Q: What does r²SCAN give for a free-standing 1.78 nm thick (10-10) film of Ti in P63/mmc (14 atomic layers, both faces Ti-terminated and cut 0.85 Å above the next layer, 300 K, current along [0001]) (remark: not checked against measurements; magnetic here, unlike the bulk, perhaps spuriously; functionals differ widely on its moments; the density wasn't fully converged; its bands differ slightly from the self-consistent ones)?
A: The ballistic conductance per width (Fermi level shifted by -0.2 eV) is 10.5 G₀/nm, the ballistic conductance per width (Fermi level shifted by -0.1 eV) is 11.7 G₀/nm, the ballistic conductance per width (Fermi level shifted by +0.1 eV) is 14.0 G₀/nm and the ballistic conductance per width (Fermi level shifted by +0.2 eV) is 17.0 G₀/nm.